First-principles data

PtNa3H4 in Cmcm | r2SCAN | optical absorption per unit volume of a small spherical particle in water between 400 and 700 nm 35 μm²/μm³ | optical absorption per unit volume of a small spherical particle in water between 700 and 1350 nm 5.0 μm²/μm³
half-Heusler RuNbSb | r2SCAN | cell volume per atom 19.5 Å³/atom
CsFeAsF6 in C2 | r2SCAN+U | absolute difference between majority- and minority-spin VBM energies 1.36 eV | E_CBM(opposite spin) − E_CBM 0.04 eV
Ag2SiP2 in I-42d | r2SCAN | pressure derivative of the band gap -41.1 meV/GPa | computed hydrostatic deformation potential of the gap (dE_g/dlnV) 3.87 eV | computed dE_g^dir/d ln V 4.13 eV | bulk modulus under hydrostatic loading 94.2 GPa